Computed values

Ce₂FeGe₄ [Amm2] was studied in PET-OMat-S (machine-learned potential), where its enthalpy of formation equals -0.6 eV per atom.
Within optPBE-vdW, TaCo₈ [I4/mmm] (spins ferromagnetic) (remark: doubtful: it includes the strain energy of another functional's geometry) is found to have an enthalpy of formation of 0.0 eV per atom.
Within r2SCAN meta-GGA, RbCdCO₃F [P-6m2] is found to have an enthalpy of formation of -1.9 eV per atom.
Within mBEEF, MgNb₃Ir₂NiIn₂ [Amm2] (remark: doubtful: it includes the strain energy of another functional's geometry) is found to have an enthalpy of formation of -0.3 eV per atom.
WCr₄ [I4/m] was studied in r2SCAN meta-GGA (remark: doubtful: the reference from which the result counts may be unsound), where its enthalpy of formation equals 0.3 eV per atom.
Within r2SCAN-L, Nb₂SnS₆ [C2/m] (remark: doubtful: it includes the strain energy of another functional's geometry) is found to have an enthalpy of formation of -0.9 eV per atom.
Lu₂NBi [P4/nmm] was studied in r2SCAN meta-GGA, where its enthalpy of formation equals -1.5 eV per atom.
Within MACE-MPA-0 (machine-learned potential), Mn₃Fe₂Ni₂ [Imm2] is found to have an enthalpy of formation of 0.0 eV per atom.
Within DFT-LDA, Cs2Sc2Bi2S [I4/mmm] (remark: doubtful: it includes the strain energy of another functional's geometry) is found to have an enthalpy of formation of -1.2 eV per atom.
Within AM05, BaAu₂AlSn [P4/nmm] (remark: doubtful: it includes the strain energy of another functional's geometry) is found to have an enthalpy of formation of -0.6 eV per atom.
Cu₃NiSe₂S₂ [Cmm2] was studied in BEEF-vdW (remark: doubtful: it includes the strain energy of another functional's geometry), where its enthalpy of formation equals -0.1 eV per atom.
Within r2SCAN meta-GGA, Ta₃VAu₂ [P1] is found to have an enthalpy of formation of -0.1 eV per atom.